Calculated properties

Task: estimate the CCSD(T)//PBE0-D3(BJ) result for the gas-phase reaction P(OH)3 → P(OH)2 + OH (remark: not checked against measurements).
Answer: BDE at 298 K 440.1 kJ mol⁻¹

Task: estimate the HSE06-D3(BJ)//r2SCAN+rVV10 result for the etch step (*Si)2(*SiCl)Si• + CF4(g) → (*Si)2(*SiCl)SiF + CF3(g) (the dangling bond taking F from CF4) on Si(100)-(2×1), with one Cl on each dimer atom (1.18 nm² cell) (remark: not checked against measurements).
Answer: binding energy of the reactant to the surface (negative if bound) -0.13 eV, energy of reaction for infinitely separated reactants and products -0.08 eV, reaction energy ΔEr (free reactants to adsorbed products, desorption excluded) -0.21 eV and E_des of the gaseous product 0.13 eV

Q: What does transition-state theory on r2SCAN+rVV10 give for bis(cyclopentadienyl)ruthenium adsorbed on a full inhibitor layer of butanal (bound by butanal → C4H7O* + ½ H2; 5.6 per nm²), less one molecule per cell, on clean (100) surface of TiN (1.78 nm² cell, gas at 10 Pa) (remark: not checked against measurements; with estimated vibrations)?
A: The base-10 logarithm of the equilibrium fractional coverage of the intact adsorbate at 250 °C, without reactions is -7.0.

Q: What does CCSD(T)//ωB97X-D3(BJ) give for the gas-phase dissociation MgF(NH2) → Mg(NH2) + F (remark: not checked against measurements)?
A: The bond dissociation energy at 0 K is 6.15 eV.

Q: What does r2SCAN+rVV10//rev-vdW-DF2 give for the Si2H6 + Cl → SiH3SiH2 + HCl reaction with all species adsorbed on Ni/Si-terminated NiSi(111) (remark: the same calculation in rev-vdW-DF2 missed its lab check)?
A: The energy barrier measured from the isolated adsorbed reactants is 1.41 eV.

Q: What does HSE06 on r2SCAN+rVV10 geometries give for h-BN-like bulk GaN (layers kept flat) with 41.7 cat.% Sc overall and alternating Sc-containing and Sc-free basal planes (stress-free, Ga28Sc20N48 cell) (remark: this method missed its lab check)?
A: The theoretical VBM–CBM gap (counting any defect levels) is 1.84 eV.

Task: estimate the HSE06 + Boltzmann transport with a constant mean free path result for L21 YAu2In (r2SCAN structure) (remark: the same calculation in r2SCAN missed its lab check; the mean Hall coefficient's sign depends on the scattering that is assumed).
Answer: single-band carrier concentration at 295 K from the absolute value of the mean RH 4.56 ×10²² cm⁻³ and Hall mobility μH at 295 K per nanometer of mean free path 1.11 cm²/Vs

Task: estimate the ωB97M-V//ωB97X-D3(BJ) result for the gas-phase fragmentation [Ag(C2H4)]⁺ → Ag⁺ + C2H4 (remark: not checked against measurements).
Answer: dissociation energy D_0 1.49 eV

Task: estimate the RPBE//r2SCAN+rVV10 result for the etch step *Nb + *Cl → NbCl(g) (the Nb is an adatom, and takes Cl from the terrace) on Nb(110) with 0.8×10¹⁴ Cl/cm² on its terrace (1.23 nm² cell) (remark: not checked against measurements; its electronic state is in doubt; the saddle may be that of another motion).
Answer: Ea 0.36 eV and ETS − E_intermediate for the reverse step 0.20 eV

Q: What does r²SCAN give for an extra Ca atom in FSG dielectric (SiOF) (7% F) (charge +2, mean over cells' lowest sites) (remark: the glass is a bond-switching model)?
A: The q_Bader(Ca) is 1.73 e and the net spin moment is 0 μ_B.

Q: What does ωB97M-V without VV10//ωB97X-D3(BJ) give for gaseous Zn(acac)2 (name: bis(acetylacetonato)zinc)?
A: The total dipole moment is 0.01 D.

Q: What does r2SCAN on HSE06 geometries give for a Zn antisite on the In site (ZnIn) in InGaZnO4 (IGZO) (P2/m) (Ga and Zn ordered in rows, charge +1, spin 1, on the In site with 6 O at a mean 2.19 Å, about Cs symmetry, nucleus: O with 2 Zn at 2.06 to 2.09 Å and 2 In at 2.19 to 2.24 Å, with the most spin, mean of 2 alike) (remark: in a test radical the isotropic part was over 25% off the all-electron value)?
A: The ¹⁷O A_iso is -20.9 MHz and the ¹⁷O dipolar hyperfine coupling T (A∥ = a_iso + 2T) is -23.3 MHz.

Q: What does ωB97X-D3(BJ) give for gaseous RhS⁻ (triplet, anion of: rhodium monosulfide)?
A: The ZPVE is 0.027 eV and the harm. freq. is 436 cm^-1.

Q: What does r²SCAN give for LuSi (lutetium monosilicide) (Cmcm) (remark: not checked against measurements)?
A: The E_f(Schottky) per formula unit, defects at infinite separation is 4.22 eV, the antisite defect pair formation energy in the dilute limit, without binding energy is 7.46 eV, the E_f(V_Lu + Lu_i) at infinite separation is 8.88 eV and the E_f(V_Si + Si_i) at infinite separation is 5.62 eV.

Q: What does ωB97M-V/SMD//B3LYP-D4 give for the aqueous cleavage of the Hf-O bond of Hf(OH)3-OTi(OH)3 (a cluster model of doped or mixed HfO2) by H3PO4 (3 further explicit waters, etchant at 1 mol/L, a path on which the metal first binds the new group) (remark: this method missed its lab check; includes the metal's uptake of water; the metal may hold too few waters; forms with a further bridge, which can be much lower, were left out)?
A: The electronic energy of the reactant complex relative to the isolated reactants is -169.1 kJ mol⁻¹, the ΔE‡_el (separated reactants → TS1, Hf-O bond formation) is -123.0 kJ mol⁻¹, the electronic energy of intermediate I1 (bond retained, non-aqua ligand newly attached to the metal) measured from the separated-reactant limit is -191.8 kJ mol⁻¹, the Eel(TS2, 2 H transfers) − Eel(separated reactants) is -135.5 kJ mol⁻¹, the electronic energy of the second intermediate (bond intact, new non-water ligand on the metal) relative to separated reactants is -172.7 kJ mol⁻¹ and the electronic energy of the third saddle point (Hf-O breaking) relative to the separated-reactant limit is -110.2 kJ mol⁻¹.

Task: estimate the HSE06-D3(BJ)//r2SCAN+rVV10 result for the reaction HfI2* + F* + HI(g) → HfI3* + HF(g) at a top Hf atom (originally bonded to 5 F and 1 O) on amorphous HfO2 with 6.7 F per nm² (1.19 nm² cell) (remark: not checked against measurements; a state may be metastable; one patch of a glass that a learned potential made; the surface is metastable, as it has a lower form).
Answer: reaction energy of ligand uptake 0.17 eV

Task: estimate the HSE06 ΔSCF on r2SCAN geometries result for B on Si's site next to interstitial C in 4H-SiC (P63mc) (4H polytype, charge -1, on the Si site with 4 C at 1.88 to 1.89 Å, atom: B with 3 C at 1.48 to 1.61 Å, part of the defect) (remark: such values missed their lab check, which had only other elements).
Answer: B 1s core-level shift with respect to B_Si in the -1 charge state -0.55 eV

Task: estimate the HSE result for interstitial H near the Si(110)/SiO2 interface (5.2 Å into the amorphous SiO2 from interface 2, bonded to 1 O at charge +1, bonded to 1 Si at charge -1) (remark: one site in one model; one charge is only metastable; a lower state of another sort isn't counted; this method missed its lab check).
Answer: trap energy ET − EV for the +1/0 transition, referenced to the Si valence band 1.67 eV, separation of the Si conduction-band bottom from the +1/0 charge-state transition level, E_CBM − ε -0.55 eV, thermodynamic transition level ε(+1/0) relative to the valence band maximum of amorphous SiO2 5.27 eV and trap depth below the conduction band of amorphous SiO2, +1/0 transition 2.21 eV

Task: estimate the ωB97M-V//PBE0-D3(BJ) result for gaseous Ru(dmp)2 (dmp: 3-dimethylaminopropyl).
Answer: ΔEST (ET − ES) 38.2 kJ mol⁻¹

Q: What does transition-state theory on optB88-vdW//r2SCAN+rVV10 give for the reaction O-[C3H9Si]* + WCl5 → O-WCl4* + [C3H9Si]Cl at a full inhibitor layer of (dimethylamino)trimethylsilane (bound by SiMe3(NMe2) + H* → SiC3H9* + C2H7N; 2.7 per nm²), less one molecule per cell, on OH-terminated amorphous Al2O3 (7.2 OH nm⁻²) (1.11 nm² cell, gas at 10 Pa) (remark: not checked against measurements; one patch of a glass that a learned potential made; the slab has a lower form; with estimated vibrations)?
A: The log10 of the net turnover frequency in s⁻¹ at 250 °C, neglecting competing reactions is -2.0, the log10 of the net turnover frequency in s⁻¹ at 400 °C, neglecting competing reactions is -1.3 and the log10 of the net turnover frequency in s⁻¹ at 550 °C, neglecting competing reactions is -1.2.

Task: estimate the r2SCAN on rescaled PBEsol geometries result for a freestanding 1.39 nm thick membrane with (0001) surface orientation, made of Co (cobalt) (P63/mmc) (7 atomic layers) (remark: this method missed its lab check on elements' work functions).
Answer: work function 4.93 eV

Task: estimate the PBEsol ΔSCF on r2SCAN+rVV10 geometries result for a B atom (bonded to 3 H, and to 3 Ir of the surface) of intact adsorbed BH3 on 0.25 ML O(fcc)/Ir(111)-(2×2) (coverage 0.98 per nm²) (remark: its lab check passed, but had no case like this; at best metastable, as a reacted form is lower).
Answer: B 1s binding energy (referenced to the Fermi level, calibrated to one measured line) 189.34 eV

Task: estimate the r2SCAN-D4//ωB97X-D3(BJ) result for the gas-phase dissociation POCl → PCl + O (remark: not checked against measurements).
Answer: bond dissociation energy at 0 K 6.42 eV

Task: estimate the RPBE on r2SCAN+rVV10 geometries result for a shorted capacitor of polar (Pca21) ZrO2 (001) between Mo(110) electrodes (6 cation planes thick, bcc Mo strained to fit the film, abrupt single-domain model, polarization counted from cubic fluorite) (remark: the same calculation in HSE06 missed its lab check; the film is so thin that its interfaces distort its middle).
Answer: electron Schottky barrier height with polarization pointing away from the interface 1.23 eV, electron barrier height for polarization directed toward the interface 1.14 eV, p-type SBH (polarization away from the interface) 2.75 eV and depth of the valence-band maximum below the electrode Fermi level (P toward the interface) 2.85 eV

Task: estimate the HSE06 ΔSCF result for a Si atom (bonded to 3 C at 1.88 to 1.97 Å and 1 Si at 2.44 Å; 1.9 Å from the defect's centre; 2.4 Å into the 4H-SiC from the interface) at a C vacancy (charge -2; 3.8 Å into the 4H-SiC from the interface) in a stack of 4H-SiC(11-20)/SiO2 interface structure (remark: atoms' shifts narrowly missed their lab check; one small model of the interface; the frozen core made Si's shifts 12% too large in test molecules).
Answer: change in the same atom's Si 2p binding energy on introducing the defect -1.93 eV

Q: What does PBEsol ΔSCF on r2SCAN+rVV10 geometries give for an O atom (in C9H9O3Ru; bonded to C; O-C 1.15 Å) of the adsorbed product of the step Ru(dmbd)(CO)3 → C9H9O3Ru* + H* (Ru(dmbd)(CO)3 dissociates at a C-H bond of one of the diene's methyls; dmbd = 2,3-dimethylbutadiene) on pristine Pt(111) (coverage 0.94 per nm²) (remark: its lab check passed, but had no case like this; the program warned about the relaxation's electronic state; the product may have lower forms; a charge-transfer final state, so the main line may lie higher)?
A: The O 1s binding energy (referenced to the Fermi level, calibrated to one measured line) is 532.75 eV.

Task: estimate the GGA-PBEsol result for Al diffusing interstitially in baddeleyite (zirconia) (path: the lowest for long-range travel within one plane, charge +3) (remark: not checked against measurements).
Answer: migration barrier 2.21 eV, migration volume (positive if pressure raises the barrier) -1.7 Å^3, ∂Em/∂ε_biax in the (001) plane, tensile strain positive -96 meV/% and strain derivative of the migration barrier for uniaxial stress along [100] (tensile strain positive) 75 meV/%

Q: What does ωB97M-V//r2SCAN+rVV10 give for the reaction Mn* + 2 Hacac(g) → Mn vacancy holding 2 H + Mn(acac)2(g) at a top Mn atom (originally bonded to 5 O) on adsorbate-free MnO(100) (1.35 nm² cell) (remark: r2SCAN+rVV10 missed its lab check on which materials etch)?
A: The overall reaction energy, normalised to the number of atoms removed is 0.11 eV.

Q: What does binary-encounter-Bethe (BEB) theory on Hartree-Fock orbitals with an ωB97M-V threshold give for gaseous CMe (name: methylcarbon) (remark: not checked against measurements)?
A: The ionization rate constant Kiz for Maxwellian electrons at Te = 2 eV is 1.8e-16 m³/s, the ionization rate constant Kiz for Maxwellian electrons at Te = 3 eV is 1.2e-15 m³/s, the ionization rate constant Kiz for Maxwellian electrons at Te = 5 eV is 7e-15 m³/s and the ionization rate constant Kiz for Maxwellian electrons at Te = 10 eV is 3.5e-14 m³/s.

Q: What does ωB97X-D3(BJ) give for gaseous AgI (name: silver monoiodide)?
A: The ZPVE is 0.013 eV and the harm. freq. is 217 cm^-1.

Task: estimate the CCSD(T)//PBE0-D3(BJ) result for the gas-phase reaction SiMe3(NHSiMe3) + H2O → SiMe3(OH) + SiMe3(NH2) (remark: not checked against measurements).
Answer: reaction enthalpy at 298 K -27.5 kJ mol⁻¹

Task: estimate the r2SCAN+rVV10 result for polar orthorhombic (Pca21) ZrO2 with Ni on 3.12% of the cation sites and compensating vacancies on 1.56% of the O sites (stress-free, one quasi-random Zr31NiO63 cell, single domain, axis 1 the long one and 3 along the polarization as counted from fluorite).
Answer: e33^clamped-ion 0.62 C/m2, internal-strain contribution to the piezoelectric constant e33 -2.09 C/m2 and clamped-ion elastic stiffness C33 416 GPa